| formula | case | functional | remark | result |
|---|---|---|---|---|
| Ru(CH3C(CH2)C(CH2)CH2)(CO)3 adsorbed on Ru/Si-terminated CsCl-type RuSi(110) | - | rev-vdW-DF2 | - | net Bader charge on the adsorbate -0.84 e; work function change on adsorption (one adsorbate per 1.7 nm²) -0.18 eV; highest harmonic wavenumber of the adsorbate 3179 cm-1 |
| single-atom Si adsorbate on the Ru(10-11) facet | - | rev-vdW-DF2 | - | net Bader charge on the adsorbate 0.39 e; work function change on adsorption (one adsorbate per 0.93 nm²) -0.04 eV; highest harmonic wavenumber of the adsorbate 292 cm-1 |
| H2O adsorbed on bare β-Mo2N(001) | coverage 0.69 per nm², intact | r2SCAN+rVV10 | the surface is metastable, as it has a lower form | net Bader charge on the adsorbate 0.01 e; work function change on adsorption -0.29 eV |
| atomic F on N-precovered Rh(111) (6.0 N/nm²) | 1.01 nm² cell | rev-vdW-DF2 | the layer has a lower arrangement that the search missed | net Bader charge on the adsorbate -0.56 e; work function change on adsorption 0.39 eV; highest harmonic wavenumber of the adsorbate 483 cm-1 |
| O2* on O-precovered Ir(111), 9.7 O nm⁻² | 1.03 nm² cell | rev-vdW-DF2 | the layer rearranges into a higher form than its reference, and a lower one may exist; the search may have missed a lower arrangement of the layer | net Bader charge on the adsorbate -0.62 e; work function change on adsorption 0.21 eV; highest harmonic wavenumber of the adsorbate 756 cm-1 |
| Ti(CH3NCH2) adsorbed on N/Ti-terminated TiN(100) | - | rev-vdW-DF2 | - | net Bader charge on the adsorbate 0.16 e; work function change on adsorption (one adsorbate per 1.07 nm²) -0.14 eV; highest harmonic wavenumber of the adsorbate 3059 cm-1 |
| AlCl3 on amorphous Si3N4 (4.3 F and 4.3 NH per nm²) | coverage 0.86 per nm², intact | r2SCAN+rVV10 | one small patch, and a learned potential made the glass; the surface is metastable, as it has a lower form | net Bader charge on the adsorbate 0.01 e; vacuum level shift on adsorption 1.41 eV |
| Mn(MeCp)(CO)3 adsorbed on hydroxylated α-Al2O3(0001), with 15.3 bridging OH per nm² | coverage 0.73 per nm², intact | r2SCAN+rVV10 | - | net Bader charge on the adsorbate -0.01 e; vacuum level shift on adsorption 0.14 eV |